Calculated properties

The (001) face of Co5Ga6 (space group No. 71) (6.0 Å film) was studied in HSE06 (remark: doubtful: it includes the strain energy of another functional's geometry), where its surface formation energy equals 1.70 J/m2. Within PBEsol, a (111) film of TaRh3 (about 11 Å thick, with Pd for the outermost Rh) is found to have a WF of 5.15 eV. Mg2CeSi2 (space group P4/mmm) was studied in PBEsol+U+SOC, where its net magnetization equals 0.09 μB per atom. The neutral point defect V_Al in Ba2Al (space group No. 139) (27-atom cell, Al-rich) was studied in MS-PBEl (remark: doubtful: it includes the strain energy of another functional's geometry), where its E_f equals 0.32 eV.